crystal & symmetry & system & theory & remark & result \\
\hline
CuSiPSe & R3m, #160 & - & r2SCAN+rVV10 & - & density 4.40 g/cm³; energy above competing phases 51 meV/atom; cohesive energy 4.06 eV/atom; states at Fermi level 0.11 per eV per atom \\
Lu2FeCo2 & Immm, #71 & - & r2SCAN meta-GGA & - & energy of formation -0.16 eV/atom \\
Cd2TiO4 & Fd-3m & - & r2SCAN+U, scaled to measurement & - & energy of Mn²⁺'s emission from r2SCAN+U 1.78 eV \\
Sr3GeS4 & R3m, #160 & - & r2SCAN+rVV10 & - & bulk modulus 47 GPa \\
Cu3TaSe2S2 & Cmm2 & - & HSE06+D3 & - & energy of formation -0.59 eV/atom \\
Li3Zn2SbO6 & C2/m, #12 & (10-1)-oriented surface & r2SCAN meta-GGA & - & surface energy 0.92 J/m2 \\
Sm2Fe4Co13 & C2/m, #12 & - & r2SCAN meta-GGA & - & energy of formation -0.08 eV/atom \\
PrRh2Pb & Pmma, #51 & - & r2SCAN meta-GGA & 4f levels left out & calculated band gap 0.00 eV \\
PdV2O6 & P4_2/mnm, #136 & - & r2SCAN+U+rVV10 & - & bulk modulus 255 GPa \\
Bi2TeS2 & R3m, #160 & (01-18)-oriented surface & r2SCAN+rVV10 & - & surface energy 0.41 J/m2 \\
quaternary Heusler MnCoRhSn & F-43m & - & r2SCAN meta-GGA & - & spin polarisation of the current, negative for the minority spin 84 %; lowest plasma frequency of any direction 5.26 eV; highest plasma frequency of any direction 5.26 eV; resistivity times mean free path 13.3 10⁻¹⁶ Ω m²; resistivity times mean free path, along the best axis 13.3 10⁻¹⁶ Ω m²; resistivity times mean free path, along the worst axis 13.3 10⁻¹⁶ Ω m² \\
AgCdInSe3 & Cc, #9 & (13-3)-oriented surface & r2SCAN+rVV10 & - & surface energy 0.46 J/m2 \\